Computed values

We ran derived from the RPA on formation and cohesion (on r2SCAN's orbitals) on LiVSiO4 (Cmcm) and found that its RPA-calculated energy of formation per atom of oxygen is -4.77 eV.
We ran derived from the RPA on formation and cohesion (on r2SCAN's orbitals) on Mg3MoO6 (R3, #146) and found that its RPA-calculated energy of formation per atom of oxygen is -4.34 eV.
When CaO4Sc2 (Cmcm, #63) is calculated with derived from the RPA on formation and cohesion (on r2SCAN's orbitals), the RPA-calculated energy of formation per atom of oxygen is -6.46 eV.
When Ba2MoO4 (I4/mmm, #139) is calculated with derived from the RPA on formation and cohesion (on r2SCAN's orbitals), the RPA-calculated energy of formation per atom of oxygen is -4.66 eV.
When HfLi2O3 (C2/c, #15) is calculated with derived from the RPA on formation and cohesion (on r2SCAN's orbitals), the RPA-calculated energy of formation per atom of oxygen is -6.05 eV.
When CaO3Sc2 (P-3m1, #164) is calculated with derived from the RPA on formation and cohesion (on r2SCAN's orbitals), the RPA-calculated energy of formation per atom of oxygen is -6.14 eV.
When BaMg2O3 (Immm, #71) is calculated with derived from the RPA on formation and cohesion (on r2SCAN's orbitals), the RPA-calculated energy of formation per atom of oxygen is -5.87 eV.